Task: estimate the r2SCAN+rVV10 result for UH4I5 in I4.
Answer: electron mass (in the ab plane) 20 m_e and electron mass (along c) 1.9 m_e

Task: estimate the r2SCAN result for PdSb2O6 in P-31m.
Answer: shear modulus 64.8 GPa, Young's modulus 169 GPa, Poisson ratio 0.30, density 6.69 g/cm³, hydrostatic bulk modulus 127 GPa and universal anisotropy index 0.57

Task: estimate the r2SCAN+rVV10 result for CsTlAg2Cl4 in I222.
Answer: electron density of states mass 1.3 m_e, effective density of conduction states at 300 K 3.7e+19 per cm³, distance to the next conduction band 1.30 eV, hole mass 0.79 m_e, hole density of states mass 0.90 m_e and effective density of valence states at 300 K 2.1e+19 per cm³

Task: estimate the r2SCAN result for Ni6FeV in P4/mmm.
Answer: magnetic moment 0.00 μB/atom